Computed values

## Pr4Y5Pt6 (space group R3)
r²SCAN results
density: 9.44 g/cm³
energy above competing phases: 28 meV/atom
states at Fermi level: 1.00 per eV per atom

## rhombohedral YTlSe2 (space group R-3m)
r2SCAN+rVV10 results
net moment: 0.00 μB/atom

## trigonal Tl2EuSb2 (space group P-3m1)
r²SCAN results
volume: 33.5 Å³/atom

## orthorhombic OsThSi (space group Pnma), (101) slab
RPBE results
adsorption energy of whole N2 in RPBE: -0.52 eV

## cubic Rh3ZrB (space group Pm-3m), (100) slab
r2SCAN+rVV10 results
surface energy: 2.55 J/m2

## rhombohedral Hf7N8 (space group R-3m)
r²SCAN results
volume: 11.9 Å³/atom

## monoclinic LaCa2SbO6 (space group P21/c)
r²SCAN results
net moment: 0.00 μB/atom

## Mg2Ni3P (space group R-3m)
r²SCAN results
density: 5.61 g/cm³
energy above competing phases: -42 meV/atom
cohesive energy: 3.94 eV/atom
states at Fermi level: 0.53 per eV per atom

## orthorhombic PbThLaSb (space group Pmm2)
GGA-PBEsol results
energy of formation: -0.75 eV/atom

## Cd(OH)2 (space group P-3m1), (0001) surface
r2SCAN+rVV10 results
surface energy: 0.31 J/m2

## orthorhombic Ga2YCa (space group Pmmn)
GGA-PBE results
volume: 25.2 Å³/atom

## monoclinic CuPO4 (space group C2/c), (111) slab
r2SCAN+rVV10 results
surface energy: 0.86 J/m2

## rhombohedral potassium hexafluorovanadate(V) (space group R-3m)
r²SCAN results
net moment: 0.00 μB/atom

## Ca5Sb3 (space group P63/mcm), (0001) surface
GGA-PBE results
surface energy: 0.46 J/m2

## Sr2ScO3Cl (space group P4/nmm)
r2SCAN+rVV10 results
energy of formation: -3.40 eV/atom

## hexagonal GaScO3 (space group P63cm)
r2SCAN, of the electrons alone, at long wavelengths results
refractive index: 2.042
birefringence: 0.015

## Ga3InP3As on GaAs (ε = −0.4%) with cation-first stacking
GGA-PBEsol results
size of the barrier's strain: 0.619 %

## ScAlN2 (space group P63mc)
r2SCAN+rVV10 results
density: 3.69 g/cm³
energy above competing phases: 218 meV/atom
cohesive energy: 6.14 eV/atom

## Sr2CrNpO6 (space group I4/m)
r2SCAN+U results
volume: 13.4 Å³/atom

## rhombohedral ThAcN2 (space group R-3m), (0001) slab
r²SCAN results
surface energy: 1.14 J/m2

## Si in strained Al35Ga11B2N48 (ε = −1.5%)
r2SCAN (Freysoldt) results
(+/−) depth: -0.159 eV
optical ionisation energy: 1.06 eV

## Pt3Be2Pb (space group P6/mmm)
GGA-PBE results
density: 14.33 g/cm³
energy above competing phases: 160 meV/atom
cohesive energy: 4.91 eV/atom
states at Fermi level: 0.38 per eV per atom

## tetragonal lanthanum diantimonide (space group I4/mmm)
r2SCAN+rVV10 results
theoretical band gap: 0.00 eV
lab value: LaSb2 (Cmce): band gap = 0 eV (a metal, no gap)

## β-AlGaO3
r2SCAN+rVV10 results
volume: 9.8 Å³/atom